Calculated properties

At the PBEsol ΔSCF on r2SCAN+rVV10 geometries level, a surface Al atom (bonded to 4 O, and to C of the adsorbate; 1.5 Å below the adsorbate-free surface's top heavy atom) beside reacted ZnEt2 (split into C2H5Zn (on O) and C2H5 (on Al)) on amorphous Al2O3 surface with OH at an areal density of 7.2 nm⁻² (surface coverage 0.45 nm⁻²) (remark: its lab check passed, but had no case like this; one small patch, and a learned potential made the glass; the surface is metastable, as it has a lower form; other products may be lower) shows an Al 2p3/2 binding energy shift relative to the substrate peak of -0.27 eV.